Computed values

According to PBEsol, a B2 HfRu(110) slab in Pm-3m, no. 221 (film thickness 11.3 Å) has an E_surf of 2.58 J/m². According to PET-MAD-S 1.6 (machine-learned potential), a CuZnAl4(100) slab in I422, no. 97 (film thickness 9.3 Å) has an E_surf of 1.19 J/m².